SnPb8Si (No. 8) / PET-OMat-S (machine-learned potential) / V/N 40.0 Å³/atom